First-principles data

At the r2SCAN+rVV10 level, the reaction AlMe3 → AlMe2* + Me* (dissociative adsorption) on bare monoclinic HfO2(-111) (in-plane supercell area of 1.31 nm²) shows a saddle-point distance R(Al···O) of the bond formed in the reaction of 2.28 Å, a saddle-point distance R(C···Hf) of the bond formed in the reaction of 2.39 Å and a TS bond length of the scissile Al-C bond of 2.38 Å.
At the r2SCAN+rVV10 level, the reaction O-AlMe2* + H2O → O-AlMe(OH)* + CH4 (co-reactant's ligand exchange; following O-H* + AlMe3 → O-AlMe2* + CH4; the grafted Al is bonded to one O and one OH of the surface) on amorphous InGaZnO4 with 6.9 OH per nm² (1.16 nm² cell) (remark: one patch of a glass that a learned potential made; other bonds change too) shows a TS distance between the Al and O atoms that become bonded of 1.76 Å, a TS distance between the H and O atoms that become bonded of 0.98 Å, a TS distance between the H and C atoms that become bonded of 1.41 Å, a R(O-H) in the transition-state geometry, shorter of the two bonds broken of 1.25 Å, a R(O-H) in the transition-state geometry, longer of the two bonds broken of 1.93 Å and a TS bond length of the Al–C bond that is cleaved of 2.12 Å.